Computed values

vacuum-separated ZrO₂ (101) slab containing 6 cation planes and constructed from the tetragonal structure (space group P42/nmc), indexed on a 3.6 × 3.6 × 5.2 Å cell, with 2 H2O taken up on each face, doped with 1 Ti for Zr per 45 Å² cell, dopants in the second cation layer / r2SCAN+rVV10 (remark: this method missed its lab check) / segregation energy relative to the slab center (negative = favorable): -0.128 eV per Ti